r2SCAN run on ZrO2 (space group P42/nmc), Er on Zr's site finished: erbium Bader net charge at a total defect charge of -1 = 2.22 e